Compound, Case, Functional, Remark, Result
rhombohedral perovskite LAO, "Si_{i} migration, path: the lowest for long-range travel, charge +4", r²SCAN, depends on the cell's size; not checked against measurements, migration barrier 0.96 eV
diffusion of the interstitial C along the Σ3 (112)[1-10] symmetric tilt grain boundary in fluorite CoSi2, -, GGA-PBEsol, not checked against measurements; some host atoms leave their sites in the lowest form, migration barrier (along [1-10]) 1.08 eV; migration barrier (along [11-1]) 1.70 eV